Simulation summary

crystal  space group  method  lattice constant a [Å]  lattice constant b [Å]  lattice constant c [Å]
ordered In$_{0.375}$Ga$_{0.625}$As  Fmm2  r2SCAN meta-GGA  8.238  8.238  23.39